Relaxed structures from a DFT study of Ru on Ga's site in Ga7AlAs8 (F-43m)

They can include metastable forms and reference structures, such as a clean host or a free molecule. Learned potentials proposed many of the starting structures, and made any amorphous part.

A periodic cell (Al8As64Ga55Ru, atomic moments summing to 0.7 μB), relaxed in r2SCAN:
128
Lattice="-11.3396 0 11.3396 0 11.3396 11.3396 -11.3396 11.3396 0" pbc="T T T"
Ga -5.668 5.667 0
As -1.354 1.349 1.343
As -4.245 4.238 1.415
As -7.087 7.087 1.424
As -9.908 9.988 1.443
Ga -2.829 5.662 2.83
Ga -11.328 8.521 2.842
Ga -8.467 11.339 2.876
As -4.243 1.413 4.244
As -1.413 4.236 4.244
As -7.08 4.25 4.257
As -9.916 7.084 4.256
As -4.247 7.073 4.251
As -12.753 9.923 4.263
As -7.067 9.907 4.274
As -9.913 12.756 4.262
Ga -11.341 5.666 5.674
Al -5.669 5.67 5.672
Ga -8.502 8.5 5.681
Al -11.34 11.347 5.673
Ga -5.668 11.341 5.672
Ga -14.174 14.174 5.672
As -7.095 1.414 7.097
As -9.922 4.24 7.093
As -4.253 4.253 7.085
As -12.759 7.085 7.089
As -7.088 7.074 7.094
As -1.419 7.091 7.092
As -15.594 9.92 7.088
As -9.927 9.924 7.086
As -4.269 9.909 7.07
As -12.759 12.757 7.09
As -7.091 12.757 7.089
As -9.926 15.598 7.096
Ga -8.508 5.662 8.51
Ga -11.337 8.502 8.506
Ga -5.675 8.502 8.506
Ga -14.177 11.341 8.507
Ga -8.505 11.333 8.507
Ga -17.007 14.175 8.505
Ga -11.345 14.176 8.511
Ga -14.175 17.008 8.506
Ga -8.513 17.026 8.512
As -12.756 4.249 9.921
As -7.096 4.236 9.926
As -15.593 7.084 9.921
As -9.922 7.084 9.924
As -4.248 7.092 9.922
As -18.422 9.925 9.928
As -12.758 9.92 9.922
As -7.085 9.922 9.927
As -1.424 10.019 9.911
As -15.592 12.758 9.923
As -9.924 12.755 9.923
As -4.263 12.759 9.911
As -12.754 15.6 9.929
As -7.096 15.598 9.924
As -9.929 18.451 9.932
As -10 1.353 9.98
Al -11.343 5.669 11.336
Ga -5.673 5.669 11.343
Ga -14.177 8.503 11.342
Ga -8.503 8.502 11.338
Ga -2.827 8.533 11.338
Al -17.012 11.348 11.341
Ga -11.341 11.338 11.341
Al -5.672 11.347 11.335
Ga -14.174 14.178 11.337
Ga -8.509 14.176 11.344
Al -11.343 17.027 11.34
Ru -11.334 22.612 11.343
Ga -19.847 8.527 11.353
Ga -19.864 14.147 11.353
As -15.597 9.926 12.75
As -4.263 9.927 12.75
As -9.928 4.251 12.751
As -12.757 7.084 12.754
As -7.088 7.083 12.759
As -9.922 9.92 12.757
As -18.422 12.756 12.767
As -12.759 12.757 12.756
As -7.089 12.756 12.755
As -15.588 15.599 12.757
As -9.929 15.6 12.75
As -12.75 18.452 12.754
Ga -8.509 5.662 14.171
Ga -16.999 8.502 14.176
Ga -11.342 8.503 14.174
Ga -5.669 8.504 14.171
Ga -14.176 11.335 14.173
Ga -8.504 11.339 14.174
Ga -22.666 14.147 14.156
Ga -17.009 14.182 14.175
Ga -11.337 14.177 14.17
Ga -5.671 14.17 14.173
Ga -14.17 17.027 14.168
Ga -8.502 17.001 14.177
Ga -14.159 22.657 14.158
As -9.922 7.084 15.589
As -12.755 9.923 15.592
As -7.088 9.919 15.591
As -15.594 12.757 15.588
As -9.922 12.757 15.588
As -18.426 15.598 15.594
As -12.757 15.598 15.584
As -15.596 18.428 15.591
Ga -11.337 5.669 17.007
Ga -14.174 8.502 17.003
Ga -8.508 8.503 17.008
Al -11.345 11.349 17.003
Ga -19.844 14.183 17.014
Ga -14.18 14.183 17.001
Ga -8.504 14.172 17.006
Al -17.013 17.015 17.01
Ga -14.177 19.841 17.009
Ga -17.011 22.67 17.009
As -9.93 9.927 18.413
As -12.769 12.76 18.412
As -15.599 15.597 18.42
As -18.431 18.431 18.426
Ga -14.212 11.349 19.804
Ga -17.016 14.183 19.842
Ga -14.176 17.002 19.844
Ga -17.014 19.843 19.847
Ga -11.343 8.533 19.85
Ga -11.351 14.154 19.851
Ga -19.864 22.659 19.858
Ga -14.161 14.151 22.666

A periodic cell (Al8As64Ga55Ru, charge -1), relaxed in r2SCAN:
128
Lattice="-11.3396 0 11.3396 0 11.3396 11.3396 -11.3396 11.3396 0" pbc="T T T"
Ga -5.658 5.663 0.007
As -1.286 1.276 1.272
As -4.232 4.223 1.402
As -7.08 7.085 1.422
As -9.815 10.032 1.528
Ga -2.787 0.007 2.789
Ga -5.662 2.833 2.831
Ga -2.827 5.646 2.827
Ga -8.498 5.67 2.841
Ga -5.651 8.491 2.84
Ga -11.292 8.556 2.835
Ga -11.346 14.102 2.783
As -4.235 1.408 4.235
As -1.401 4.224 4.23
As -4.243 7.058 4.247
As -7.083 4.243 4.254
As -9.917 7.086 4.259
As -12.748 9.931 4.257
As -7.034 9.89 4.306
As -9.906 12.764 4.267
Ga -5.669 -0.001 5.669
Ga -8.506 2.833 5.675
Ga -2.829 2.834 5.662
Ga -11.326 5.662 5.681
Al -5.665 5.656 5.67
Ga -14.165 8.515 5.667
Ga -8.499 8.49 5.689
Al -11.332 11.349 5.669
As -4.299 9.892 7.04
As -7.102 1.41 7.103
As -9.933 4.224 7.108
As -4.248 4.244 7.088
As -12.754 7.085 7.086
As -7.088 7.057 7.094
As -1.416 7.095 7.087
As -15.59 9.924 7.092
As -9.925 9.925 7.087
As -12.749 12.764 7.09
As -7.09 12.771 7.086
As -9.919 15.62 7.101
Ga -8.549 0.006 8.547
Ga -5.675 2.835 8.507
Ga -8.511 5.649 8.511
Ga -14.166 5.662 8.51
Ga -2.837 5.676 8.5
Ga -17.016 8.515 8.514
Ga -11.333 8.498 8.505
Ga -5.685 8.494 8.502
Ga -14.17 11.347 8.506
Ga -8.505 11.343 8.501
Ga -11.341 14.192 8.507
As -1.501 10.081 9.836
As -12.758 4.232 9.917
As -7.108 4.224 9.934
As -15.59 7.087 9.92
As -9.929 7.073 9.927
As -4.25 7.096 9.921
As -18.423 9.935 9.932
As -12.753 9.921 9.922
As -7.09 9.928 9.921
As -15.587 12.763 9.927
As -9.922 12.767 9.921
As -4.272 12.769 9.9
As -12.748 15.617 9.928
As -7.103 15.62 9.921
As -9.935 18.495 9.935
As -10.061 1.282 10.046
Al -11.342 5.642 11.336
Ga -5.679 5.667 11.33
Ga -14.17 8.498 11.343
Ga -8.508 8.501 11.33
Ga -2.818 8.572 11.294
Al -17.005 11.346 11.347
Ga -11.338 11.344 11.337
Al -5.667 11.35 11.328
Ga -19.894 14.105 11.333
Ga -2.79 14.107 11.342
Ga -14.168 14.19 11.334
Ga -8.509 14.191 11.342
Al -11.338 17.057 11.337
Ga -19.845 8.556 11.386
Ru -11.315 22.428 11.351
As -12.751 7.072 12.75
As -4.255 9.935 12.749
As -7.087 12.764 12.747
As -9.929 15.619 12.747
As -12.739 18.494 12.742
As -9.926 4.232 12.754
As -7.091 7.088 12.755
As -15.587 9.921 12.756
As -9.923 9.921 12.754
As -18.413 12.76 12.77
As -12.753 12.767 12.754
As -15.576 15.618 12.754
Ga -8.514 5.658 14.162
Ga -11.345 8.499 14.168
Ga -5.666 8.516 14.161
Ga -14.173 11.343 14.171
Ga -8.507 11.351 14.167
Ga -17.002 14.195 14.163
Ga -11.333 14.192 14.167
Ga -14.155 17.063 14.152
Ga -19.74 11.35 14.279
As -9.921 7.087 15.586
As -12.756 9.924 15.586
As -7.091 9.927 15.584
As -15.591 12.772 15.584
As -9.928 12.763 15.588
As -18.423 15.605 15.592
As -12.753 15.622 15.572
As -15.592 18.445 15.59
Ga -11.345 5.668 16.998
Ga -14.177 8.494 16.993
Ga -8.513 8.515 17.009
Al -11.348 11.349 17.005
Ga -17.005 11.351 17.009
Ga -19.849 14.196 17.016
Ga -14.169 14.199 16.99
Al -17.007 17.023 17.005
As -9.929 9.934 18.417
As -12.776 12.769 18.401
As -15.593 15.606 18.419
As -18.424 18.442 18.42
Ga -14.272 11.357 19.742
Ga -17.022 14.199 19.844
Ga -11.383 8.573 19.855
Ga -11.335 14.108 19.883
Ga -19.861 17.065 19.861

A periodic cell (Al8As64Ga55Ru, charge +1), relaxed in r2SCAN with forces of up to 0.10 eV/Å left:
128
Lattice="-11.3396 0 11.3396 0 11.3396 11.3396 -11.3396 11.3396 0" pbc="T T T"
As -1.368 1.373 1.367
As -4.25 4.251 1.423
As -7.092 7.093 1.421
As -9.962 9.969 1.376
As -4.248 1.426 4.248
As -1.424 4.251 4.25
As -9.915 7.093 4.246
As -7.09 9.917 4.247
As -7.085 4.259 4.252
As -4.254 7.089 4.253
As -12.757 9.925 4.258
As -9.925 12.758 4.26
Al -5.668 5.672 5.668
Ga -8.508 8.509 5.676
Al -11.339 11.34 5.674
Ga -14.171 14.172 5.678
As -7.091 1.427 7.091
As -9.912 4.25 7.089
As -4.253 4.258 7.085
As -12.755 7.09 7.086
As -7.083 7.087 7.082
As -1.422 7.093 7.091
As -15.589 9.924 7.086
As -9.924 9.927 7.088
As -4.249 9.916 7.089
As -12.753 12.755 7.086
As -7.088 12.759 7.087
As -9.92 15.592 7.087
Ga -8.506 5.68 8.506
Ga -11.337 8.508 8.505
Ga -5.677 8.509 8.508
Ga -14.172 11.342 8.504
Ga -8.505 11.34 8.505
Ga -16.998 14.172 8.506
Ga -11.339 14.174 8.505
Ga -14.169 17.003 8.509
As -7.089 4.249 9.913
As -12.756 4.263 9.921
As -15.59 7.089 9.92
As -9.925 7.089 9.925
As -4.247 7.092 9.915
As -18.417 9.924 9.918
As -12.755 9.925 9.921
As -7.089 9.927 9.924
As -15.59 12.755 9.924
As -9.922 12.758 9.921
As -4.261 12.758 9.924
As -12.752 15.591 9.924
As -7.087 15.592 9.92
As -9.922 18.419 9.921
As -9.97 1.375 9.968
As -1.375 9.97 9.962
Al -11.339 5.676 11.339
Ga -14.171 8.507 11.339
Ga -8.505 8.507 11.337
Al -17.002 11.339 11.338
Ga -11.338 11.341 11.338
Al -5.674 11.34 11.339
Ga -14.172 14.174 11.337
Ga -8.505 14.174 11.339
Ga -17.008 17.01 11.347
Al -11.338 17.005 11.337
Ru -11.337 22.671 11.339
Ga -19.838 14.18 11.363
Ga -14.176 19.842 11.364
As -9.92 4.263 12.756
As -12.753 7.089 12.753
As -7.086 7.089 12.755
As -15.587 9.926 12.753
As -9.921 9.924 12.755
As -4.258 9.924 12.756
As -18.414 12.759 12.753
As -12.755 12.758 12.755
As -7.087 12.755 12.752
As -15.59 15.592 12.755
As -9.925 15.59 12.752
As -12.756 18.419 12.754
Ga -14.171 5.679 14.171
Ga -17.001 8.51 14.168
Ga -11.339 8.507 14.171
Ga -14.171 11.34 14.171
Ga -8.505 11.342 14.172
Ga -19.837 11.37 14.177
Ga -22.654 14.181 14.177
Ga -17.006 14.181 14.179
Ga -11.337 14.174 14.171
Ga -5.678 14.172 14.171
Ga -19.836 17.012 14.179
Ga -14.179 17.008 14.179
Ga -8.509 17.003 14.168
Ga -17.009 19.839 14.178
Ga -11.365 19.841 14.176
Ga -14.177 22.657 14.176
As -9.92 7.089 15.59
As -12.753 9.926 15.588
As -7.086 9.924 15.59
As -15.589 12.759 15.59
As -9.925 12.754 15.59
As -18.423 15.595 15.593
As -12.755 15.592 15.589
As -15.593 18.426 15.593
Ga -14.169 8.509 17.001
Al -11.338 11.339 17.003
Ga -17.009 11.351 17.007
Ga -19.838 14.18 17.008
Ga -14.179 14.181 17.007
Ga -8.506 14.172 16.998
Ga -22.668 17.012 17.009
Al -17.007 17.01 17.007
Ga -11.346 17.01 17.008
Ga -19.836 19.839 17.006
Ga -14.178 19.839 17.009
Ga -17.009 22.672 17.009
As -9.919 9.924 18.418
As -12.753 12.758 18.414
As -15.593 15.595 18.423
As -18.423 18.424 18.422
Ga -14.179 11.369 19.837
Ga -17.009 14.18 19.838
Ga -11.364 14.181 19.838
Ga -19.837 17.008 19.837
Ga -14.179 17.012 19.836
Ga -22.651 19.843 19.84
Ga -17.005 19.839 19.836
Ga -19.84 22.656 19.84
Ga -19.84 19.843 22.65
Ga -14.178 14.181 22.653
Ga -17.009 17.012 22.668

A periodic cell (Al8As64Ga55Ru, atomic moments summing to 0.7 μB), relaxed in r2SCAN:
128
Lattice="-11.3396 0 11.3396 0 11.3396 11.3396 -11.3396 11.3396 0" pbc="T T T"
Ga -5.665 5.665 -0.001
Ga -8.512 8.525 0.012
As -1.345 1.343 1.34
As -4.239 4.233 1.411
As -7.087 7.087 1.42
As -9.943 9.975 1.425
Ga -8.502 5.667 2.839
Ga -2.831 5.66 2.831
Ga -11.334 8.512 2.844
Ga -5.664 8.5 2.838
Ga -8.488 11.339 2.854
As -4.243 1.413 4.244
As -1.413 4.233 4.241
As -7.085 4.248 4.255
As -9.917 7.082 4.262
As -4.248 7.076 4.251
As -12.753 9.924 4.26
As -7.079 9.915 4.264
As -9.917 12.752 4.261
Al -5.669 5.666 5.669
Ga 0 5.666 5.667
Ga -14.173 8.505 5.671
Ga -8.501 8.498 5.68
Al -11.337 11.34 5.674
Ga -14.174 14.171 5.672
Ga -8.509 14.18 5.675
As -7.097 1.414 7.096
As -9.925 4.24 7.095
As -4.255 4.25 7.085
As -12.757 7.084 7.089
As -7.087 7.074 7.091
As -1.42 7.091 7.09
As -15.591 9.922 7.092
As -9.922 9.921 7.087
As -4.26 9.917 7.082
As -12.753 12.757 7.088
As -7.088 12.759 7.088
As -9.924 15.6 7.096
Ga -8.508 5.663 8.509
Ga -2.837 5.667 8.504
Ga -11.337 8.503 8.505
Ga -5.677 8.501 8.504
Ga -14.174 11.345 8.507
Ga -8.507 11.338 8.504
Ga -17.008 14.171 8.507
Ga -11.344 14.178 8.509
Ga -8.516 17.03 8.514
As -7.092 4.243 9.923
As -12.76 4.254 9.918
As -15.593 7.087 9.922
As -9.927 7.081 9.924
As -4.258 7.084 9.917
As -18.427 9.926 9.928
As -12.758 9.921 9.922
As -7.088 9.924 9.921
As -1.424 9.978 9.949
As -15.593 12.756 9.928
As -9.924 12.758 9.923
As -4.264 12.756 9.912
As -12.754 15.601 9.927
As -7.096 15.601 9.922
As -9.933 18.451 9.934
As -9.981 1.389 9.981
Al -11.341 5.662 11.338
Ga -14.175 8.503 11.342
Ga -8.508 8.503 11.333
Ga -2.843 8.512 11.342
Al -17.009 11.34 11.343
Ga -11.341 11.34 11.339
Al -5.672 11.342 11.335
Ga -14.172 14.178 11.337
Ga -8.509 14.179 11.343
Ga -17.013 17.005 11.342
Al -11.339 17.021 11.341
Ru -11.319 22.634 11.32
Ga -19.85 14.163 11.355
As -9.922 4.253 12.758
As -12.757 7.08 12.753
As -7.091 7.087 12.754
As -15.594 9.921 12.757
As -9.924 9.921 12.756
As -4.262 9.925 12.756
As -18.42 12.754 12.764
As -12.757 12.758 12.757
As -7.087 12.758 12.752
As -15.586 15.598 12.757
As -9.924 15.602 12.756
As -12.747 18.446 12.751
Ga -11.345 8.502 14.172
Ga -5.67 8.502 14.174
Ga -14.178 11.339 14.173
Ga -8.507 11.345 14.172
Ga -22.664 14.147 14.154
Ga -17.009 14.182 14.173
Ga -11.338 14.18 14.171
Ga -5.669 14.171 14.173
Ga -19.843 17.005 14.176
Ga -14.168 17.028 14.165
Ga -14.156 22.665 14.156
As -9.925 7.085 15.59
As -12.759 9.924 15.589
As -7.09 9.924 15.589
As -15.595 12.761 15.591
As -9.928 12.758 15.591
As -18.426 15.593 15.597
As -12.758 15.602 15.584
As -15.59 18.43 15.593
Ga -14.175 8.503 17.003
Ga -8.506 8.503 17.009
Ga -17.008 11.342 17.011
Al -11.345 11.342 17.006
Ga -14.177 14.185 17.001
Ga -8.508 14.171 17.008
Al -17.012 17.015 17.006
Ga -11.341 17.003 17.015
Ga -17.01 22.674 17.011
As -9.925 9.926 18.419
As -12.767 12.758 18.413
As -15.599 15.597 18.42
As -18.428 18.427 18.427
Ga -14.188 11.345 19.828
Ga -17.016 14.184 19.843
Ga -11.356 14.16 19.85
Ga -14.18 17.006 19.841
Ga -17.015 19.845 19.847
Ga -11.345 8.53 19.852
Ga -19.866 22.672 19.863
Ga -14.155 14.147 22.661

A periodic cell (Al4As32Ga27Ru, charge +1), relaxed in HSE06:
64
Lattice="0 11.3396 0 -11.3396 0 0 0 0 11.3396" pbc="T T T"
Ga -8.52 2.82 0.022
Al -0.01 5.667 0.004
Ga -2.834 8.505 0.013
Al -5.673 11.33 0.005
Ru -0.03 11.309 0.023
As -7.077 1.419 1.412
As -1.37 1.385 1.367
As -4.244 4.247 1.413
As -9.92 4.264 1.411
As -7.093 7.096 1.413
As -1.418 7.087 1.415
As -4.253 9.921 1.414
As -9.955 9.969 1.367
Ga -8.503 0.04 2.832
Ga -11.3 2.837 2.832
Ga -5.666 2.838 2.832
Ga -8.502 5.673 2.833
Ga -2.838 5.676 2.834
Ga -5.664 8.502 2.834
Ga -0.016 8.506 2.83
Ga -2.834 11.324 2.829
As -4.247 1.415 4.243
As -1.417 4.247 4.24
As -7.086 4.253 4.248
As -9.925 7.092 4.242
As -7.093 9.923 4.24
As -1.419 9.921 4.249
As -9.93 1.41 4.267
As -4.261 7.079 4.256
Ga -5.679 0.013 5.674
Ga -8.503 2.837 5.668
Ga -2.837 2.838 5.662
Ga -11.326 5.661 5.674
Al -5.675 5.664 5.672
Ga -8.502 8.503 5.662
Ga -2.838 8.502 5.659
Al -0.01 11.33 5.669
As -7.108 1.417 7.103
As -1.416 1.42 7.073
As -9.922 4.232 7.103
As -4.252 4.252 7.083
As -7.088 7.088 7.082
As -1.417 7.095 7.088
As -9.92 9.924 7.073
As -4.245 9.923 7.088
Ga -2.836 0.039 8.498
Ga -5.674 2.837 8.499
Ga -0.024 2.819 8.516
Ga -8.503 5.667 8.499
Ga -2.838 5.674 8.497
Ga -11.301 8.503 8.498
Ga -5.666 8.502 8.498
Ga -8.52 11.316 8.516
As -4.27 1.411 9.925
As -7.108 4.232 9.919
As -1.417 4.263 9.915
As -9.929 7.07 9.925
As -4.247 7.093 9.922
As -7.077 9.924 9.915
As -1.373 9.966 9.949
As -10.001 1.338 9.999
Ga -2.836 2.836 11.296
Ga -5.679 5.661 11.323
Ga -8.503 8.504 11.296

A periodic cell (Al4As32Ga27Ru, charge -1), relaxed in HSE06 with forces of up to 0.21 eV/Å left:
64
Lattice="0 11.3396 0 -11.3396 0 0 0 0 11.3396" pbc="T T T"
Ga -2.788 2.763 0.016
Al -0.017 5.658 0.011
Ga -8.577 8.551 0.016
Al -5.682 11.324 0.012
As -1.355 1.222 1.35
As -7.109 1.406 1.412
As -9.933 4.232 1.412
As -4.241 4.23 1.405
As -7.11 7.099 1.405
As -1.428 7.08 1.425
As -4.259 9.911 1.425
As -10.119 9.983 1.352
Ga -2.842 0 2.838
Ga -5.679 2.824 2.824
Ga -0.021 2.763 2.784
Ga -8.515 5.66 2.825
Ga -2.838 5.656 2.834
Ga -5.684 8.501 2.834
Ga -0.001 8.497 2.84
Ga -8.577 11.318 2.785
As -7.09 4.249 4.245
As -1.409 4.23 4.236
As -7.11 9.93 4.236
As -9.939 1.401 4.257
As -4.26 1.422 4.253
As -9.917 7.08 4.253
As -4.262 7.078 4.258
As -1.431 9.91 4.256
Ga -5.664 0.007 5.659
Ga -8.511 2.829 5.659
Ga -2.831 2.824 5.672
Ga -11.333 5.676 5.659
Al -5.678 5.662 5.673
Ga -8.516 8.509 5.673
Ga -2.839 8.501 5.682
Al -0.017 11.323 5.677
As -7.066 1.427 7.064
As -1.417 1.409 7.101
As -4.25 4.25 7.086
As -9.913 4.274 7.063
As -7.09 7.09 7.086
As -1.41 7.097 7.107
As -9.931 9.923 7.102
As -4.242 9.931 7.107
Ga -8.482 0.02 8.476
Ga -5.662 2.829 8.508
Ga -11.32 2.859 8.475
Ga -8.511 5.679 8.508
Ga -2.832 5.662 8.513
Ga -5.678 8.509 8.513
Ga -0.021 8.553 8.57
Ga -2.786 11.318 8.571
As -9.837 1.504 9.825
As -4.259 1.399 9.934
As -1.417 4.232 9.927
As -7.069 4.271 9.909
As -9.941 7.08 9.935
As -4.257 7.084 9.916
As -7.108 9.924 9.928
As -1.348 9.991 10.114
Ru -11.223 0.115 11.229
Ga -8.485 2.855 11.314
Ga -5.664 5.676 11.329
Ga -2.838 8.502 11.336

A periodic cell (Al4As32Ga27Ru, charge -2, net moment 3 μB), relaxed in HSE06:
64
Lattice="0 11.3396 0 -11.3396 0 0 0 0 11.3396" pbc="T T T"
Ga -2.821 2.815 0.035
Al -0.007 5.66 0.001
Ga -8.525 8.518 0.035
Al -5.68 11.333 0.001
Ru -0.006 11.334 0.002
As -7.1 1.414 1.414
As -1.394 1.396 1.39
As -9.926 4.24 1.414
As -4.258 4.265 1.413
As -7.075 7.082 1.413
As -1.408 7.103 1.405
As -9.944 9.945 1.39
As -4.237 9.931 1.405
Ga -2.814 0.045 2.81
Ga -5.672 2.829 2.824
Ga -0.039 2.815 2.817
Ga -8.511 5.667 2.824
Ga -2.827 5.686 2.821
Ga -11.295 8.526 2.81
Ga -5.654 8.513 2.821
Ga -8.525 11.3 2.817
As -9.934 1.406 4.245
As -7.094 4.246 4.249
As -1.409 9.931 4.233
As -4.26 1.416 4.255
As -1.417 4.266 4.252
As -9.923 7.08 4.255
As -4.26 7.08 4.256
As -7.074 9.923 4.252
Ga -5.673 0.008 5.668
Ga -8.518 2.822 5.666
Ga -2.828 2.83 5.667
Ga -11.332 5.667 5.668
Al -5.679 5.661 5.675
Ga -8.51 8.512 5.667
Ga -2.826 8.514 5.65
Al -0.006 11.334 5.676
As -7.088 1.412 7.084
As -1.42 1.414 7.097
As -4.252 4.246 7.089
As -9.928 4.252 7.084
As -7.094 7.087 7.089
As -1.416 7.083 7.07
As -9.926 9.92 7.097
As -4.257 9.924 7.07
Ga -8.531 0.04 8.525
Ga -11.3 2.809 8.525
Ga -5.67 2.823 8.514
Ga -8.517 5.67 8.514
Ga -2.828 5.668 8.506
Ga -5.672 8.512 8.506
Ga -0.04 8.518 8.522
Ga -2.822 11.3 8.522
As -4.249 1.406 9.93
As -1.419 4.238 9.92
As -7.088 4.252 9.925
As -9.933 7.091 9.93
As -4.26 7.08 9.918
As -7.102 9.921 9.92
As -1.395 9.944 9.941
As -9.954 1.386 9.951
Ga -8.53 2.81 11.297
Ga -5.672 5.668 11.328
Ga -2.816 8.524 11.291

A periodic cell (Al4As32Ga27Ru, charge -3, net moment 2 μB), relaxed in HSE06:
64
Lattice="0 11.3396 0 -11.3396 0 0 0 0 11.3396" pbc="T T T"
Al -0.014 5.657 0.008
Al -5.683 11.327 0.008
Ga -2.8 2.778 0.063
Ga -8.562 8.539 0.063
As -1.346 1.304 1.343
As -10.035 9.993 1.344
As -7.108 1.406 1.423
As -9.934 4.232 1.423
As -4.256 4.257 1.408
As -7.082 7.084 1.408
As -1.415 7.107 1.41
As -4.233 9.925 1.409
Ga -2.807 0.056 2.802
Ga -5.678 2.828 2.829
Ga -0.067 2.78 2.796
Ga -8.511 5.662 2.829
Ga -2.826 5.676 2.821
Ga -11.284 8.533 2.802
Ga -5.663 8.513 2.821
Ga -8.56 11.274 2.797
As -9.941 1.399 4.243
As -1.413 9.926 4.229
As -4.261 1.422 4.257
As -7.101 4.239 4.258
As -1.413 4.259 4.252
As -9.917 7.079 4.257
As -4.257 7.082 4.254
As -7.08 9.927 4.252
Ga -5.667 0.014 5.663
Ga -8.527 2.812 5.671
Ga -2.834 2.829 5.673
Ga -11.326 5.673 5.662
Al -5.678 5.661 5.672
Ga -8.51 8.507 5.674
Ga -2.825 8.515 5.659
Al -0.013 11.328 5.678
As -7.083 1.409 7.08
As -1.43 1.406 7.103
As -4.262 4.242 7.095
As -9.931 4.257 7.079
As -7.098 7.077 7.095
As -1.411 7.083 7.076
As -9.935 9.91 7.103
As -4.256 9.928 7.076
Ga -8.52 0.027 8.513
Ga -11.312 2.82 8.513
Ga -5.674 2.814 8.522
Ga -8.526 5.665 8.522
Ga -2.832 5.662 8.507
Ga -5.679 8.508 8.506
Ga -0.067 8.538 8.558
Ga -2.801 11.273 8.558
As -4.248 1.399 9.937
As -9.882 1.458 9.878
As -1.428 4.231 9.929
As -7.081 4.259 9.926
As -9.941 7.091 9.937
As -4.263 7.079 9.911
As -7.109 9.912 9.93
As -1.347 9.993 10.032
Ru -11.245 0.094 11.242
Ga -8.517 2.823 11.306
Ga -5.666 5.673 11.324
Ga -2.808 8.532 11.278

A periodic cell (Al4As32Ga27Ru, charge -1, net moment 2 μB), relaxed in HSE06:
64
Lattice="0 11.3396 0 -11.3396 0 0 0 0 11.3396" pbc="T T T"
Ga -2.862 2.855 0.003
Al -0.011 5.66 0.003
Ga -8.485 8.478 0.003
Al -5.68 11.33 0.003
Ru -11.32 0.019 0.053
As -1.467 1.388 1.346
As -9.95 9.873 1.348
As -7.103 1.412 1.406
As -9.927 4.236 1.405
As -4.272 4.273 1.422
As -7.067 7.067 1.422
As -1.418 7.087 1.418
As -4.254 9.921 1.418
Ga -2.841 0.025 2.821
Ga -5.681 2.827 2.826
Ga -0.029 2.796 2.787
Ga -8.513 5.659 2.826
Ga -2.834 5.675 2.837
Ga -11.314 8.499 2.821
Ga -5.666 8.505 2.837
Ga -8.543 11.31 2.788
As -9.944 1.396 4.231
As -7.09 4.249 4.249
As -1.412 4.244 4.245
As -7.096 9.927 4.246
As -1.415 9.926 4.225
As -4.265 1.419 4.258
As -9.921 7.075 4.258
As -4.252 7.088 4.266
Ga -8.519 2.821 5.648
Ga -5.672 0.008 5.672
Ga -2.831 2.827 5.669
Ga -11.332 5.668 5.672
Al -5.674 5.665 5.672
Ga -8.513 8.509 5.67
Ga -2.821 8.519 5.664
Al -0.012 11.328 5.668
As -7.092 1.419 7.075
As -1.408 1.419 7.093
As -9.921 4.248 7.075
As -4.248 4.254 7.085
As -7.086 7.091 7.084
As -1.405 7.106 7.097
As -9.921 9.932 7.093
As -4.234 9.934 7.096
Ga -8.514 0.033 8.516
Ga -11.307 2.825 8.516
Ga -5.671 2.829 8.496
Ga -8.512 5.67 8.496
Ga -2.827 5.676 8.503
Ga -5.664 8.513 8.503
Ga -2.799 0.003 8.55
Ga -11.337 8.542 8.551
As -9.954 1.386 9.932
As -4.267 1.414 9.928
As -1.418 4.247 9.915
As -7.09 4.251 9.906
As -9.926 7.074 9.929
As -4.247 7.093 9.92
As -7.092 9.922 9.915
As -1.355 9.987 10.028
Ga -8.521 2.819 11.298
Ga -5.672 5.668 11.32
Ga -2.821 8.519 11.332

A periodic cell (Al4As32Ga27Ru, charge +1), relaxed in DD-RSH-CAM:
64
Lattice="0 11.3396 0 -11.3396 0 0 0 0 11.3396" pbc="T T T"
Ga -8.526 2.814 0.016
Al -0.011 5.665 0.005
Ga -2.83 8.51 0.01
Al -5.674 11.33 0.006
Ru -0.035 11.305 0.028
As -7.075 1.419 1.407
As -1.363 1.38 1.36
As -4.243 4.246 1.411
As -9.921 4.265 1.407
As -7.094 7.097 1.411
As -1.414 7.087 1.411
As -4.253 9.925 1.411
As -9.96 9.976 1.36
Ga -8.506 0.039 2.829
Ga -11.3 2.835 2.829
Ga -5.665 2.837 2.832
Ga -8.503 5.675 2.832
Ga -2.836 5.676 2.833
Ga -5.664 8.503 2.833
Ga -0.013 8.511 2.826
Ga -2.83 11.327 2.825
As -4.246 1.413 4.241
As -1.415 4.246 4.238
As -7.084 4.255 4.249
As -9.927 7.094 4.24
As -7.094 9.924 4.238
As -1.416 9.925 4.249
As -9.933 1.407 4.269
As -4.264 7.075 4.259
Ga -5.679 0.014 5.674
Ga -8.503 2.837 5.67
Ga -2.836 2.836 5.661
Ga -11.325 5.661 5.674
Al -5.677 5.663 5.673
Ga -8.504 8.503 5.661
Ga -2.837 8.502 5.659
Al -0.011 11.329 5.67
As -7.11 1.416 7.105
As -1.411 1.419 7.071
As -9.924 4.23 7.105
As -4.254 4.254 7.081
As -7.086 7.086 7.08
As -1.416 7.097 7.089
As -9.921 9.929 7.072
As -4.243 9.924 7.089
Ga -2.833 0.039 8.501
Ga -5.675 2.836 8.5
Ga -0.019 2.813 8.522
Ga -8.504 5.665 8.5
Ga -2.837 5.675 8.499
Ga -11.301 8.506 8.501
Ga -5.665 8.503 8.498
Ga -8.526 11.321 8.523
As -4.273 1.407 9.928
As -7.11 4.23 9.921
As -1.412 4.264 9.916
As -9.933 7.067 9.929
As -4.246 7.094 9.923
As -7.075 9.928 9.916
As -10.014 1.326 10.011
As -1.366 9.973 9.954
Ga -2.832 2.834 11.297
Ga -5.679 5.661 11.322
Ga -8.506 8.508 11.296
